* SiSSe, sheet: HSEsol (remark: doubtful) CBM depth below vacuum 5.18 eV
* Zr2Se3S, sheet: LAK CBM depth below vacuum 5.13 eV
* ScSbS3, two-dimensional structure: HSE (remark: doubtful) CBM depth below vacuum 3.86 eV
* PbSe, sheet, +2.4% biaxial strain in its plane: HSEsol CBM depth below vacuum 3.33 eV